Computed values

Cu2ZnSnSe4 (space group I-42m), Cd substituting for Cu, 1 in 8; DFT-r2SCAN; computed widest gap near the Fermi level 0.397 eV; computed gap between filled and empty levels 0.000 eV; vs measured: undoped Cu2ZnSnSe4 (I-4): band gap = 1.0 eV (direct)
rubidium lanthanum tungstate (space group #12); DFT-HSE06; computed widest gap near the Fermi level 5.282 eV; computed gap between filled and empty levels 5.282 eV